DFT results

| formula | space group | system | observed | functional | result |
|---|---|---|---|---|---|
| thiospinel Ti$_{2}$CuS$_{4}$ (1 0 0) | No. 227 | slab: large | - | RPBE | adsorption energy of H by RPBE 0.37 eV |
| HfMgK$_{2}$S$_{4}$ | No. 121 | - | - | HSE06 | calculated least direct gap 3.91 eV |
| CrAl3C3 | P63/mmc | compare: mixture | - | LDA | volume in LDA 10.25 Å³ per atom; formation energy in LDA 0.049 eV per atom; largest moment on an atom in LDA 2.06 μB |
| Hf$_{2}$Cu$_{3}$NaO$_{6}$ | No. 12 | - | - | the study of doping limits (r2SCAN, against HSE06's band edges) | n-type doping limit below the conduction-band bottom 1.85 eV |
| Cs$_{2}$Ge$_{2}$Se$_{5}$ | No. 215 | - | - | r2SCAN+rVV10 | electrons' least distance to the next band, among the states near their edge 0.27 eV; electron mass in the lightest direction 0.68 mₑ; electron mass in the heaviest direction 0.68 mₑ; distance from the electrons' edge to the other spin's 0.00 eV; electrons' distance to the next band at their edge 0.85 eV; holes' least distance to the next band, among the states near their edge 0.00 eV |
| Be3ReO3N2H | Pm | - | - | r2SCAN+rVV10 | shear modulus 98 GPa; Young's modulus 251 GPa |
| Bi$_{4}$Ag$_{3}$O$_{12}$ | No. 204 | - | - | r²SCAN | density 8.08 g/cm³; energy above competing phases 35 meV/atom; cohesive energy 3.44 eV/atom; states at Fermi level 0.24 per eV per atom |
| NiHfGe (1 1 2) | No. 62 | spin-restricted | - | r²SCAN | work function 4.39 eV |
| Mo$_{2}$VLiS$_{6}$ | No. 193 | - | - | r²SCAN | share of the equilibrium shape on its main form of face 60 %; elongation of the equilibrium shape 1 |
| AgAsO2F2 | Cmmm | (131) surface | - | r²SCAN | surface energy 0.34 J/m² |
| K2AuAs | Cmcm | (100) surface | - | r²SCAN | ionization energy 1.75 eV |
| ZnMo$_{4}$Ti$_{2}$GeC$_{4}$ | No. 187 | - | - | r²SCAN | bulk modulus 229 GPa |
| dicalcium ferrite | No. 164 | - | Ca2Fe2O5 (Pnma): ordered moment = 4.5 μB (for Fe, 4.2 K) | HSE06 | largest atomic moment 3.72 μB; magnetisation 0.00 T; lead of parallel spins over the best other order -110 meV per magnetic atom |
| SnMg$_{2}$Se$_{4}$ | No. 10 | - | - | r²SCAN | volume 23.5 Å³ per atom |
| orthorhombic yttrium nickelate perovskite | - | - | - | HSE06 | calculated band gap 0.88 eV |
| Cu5Si2S7 | Cc | (11-1) surface | - | learned potential, on a structure that it relaxed and DFT didn't | adsorption energy of OH by a learned potential, on a structure that it relaxed and DFT didn't 0.21 eV |